First-principles data

V_Sc (q = 0) (site 2 of 3) in Sc2InN3 in Pmmm (cell size N_atoms = 48) was studied in PBEsol+SOC (remark: doubtful: the moment doesn't fit the electron count, so bands are partly filled on this k-mesh), where its total magnetic moment per cell equals 1.855 Bohr magnetons, its largest local spin magnetic moment μ_spin equals 0.233 Bohr magnetons and its largest single-atom μ_orb (magnitude) equals 0.001 Bohr magnetons.
Within TASK, a neutral Ge vacancy in Sn2Ge3SiN8 in R3m (28-atom cell) is found to have a total magnetic moment per cell of 4 Bohr magnetons and a largest local spin magnetic moment μ_spin of 0.624 Bohr magnetons.